Calculated properties

Crystal & Case & Theory & Remark & Bader charge of C (with the core hole, counting its charge) [e] & Adsorbate's gain of Bader electrons with the core hole (which overstates the charge transfer) \\
\hline
bare, unpassivated (101) surface of the anatase polymorph of TiO2 & C atom (bonded to 2 O and C) of intact adsorbed CF3COOH, surface concentration Γ = 0.86 nm⁻² & r2SCAN on r2SCAN+rVV10 geometries & less sure, as electrons probably drifted into a level that the hole pulls down & 0.62 & 0.28 \\